First-principles data

B2 CuPd [Pm-3m]
functional: DFT-PBEsol
remark: doubtful: the cell and its end members may not have kept one structure
energy of mixing from Pd and Cu in the Fm-3m structure: -109.6 meV/atom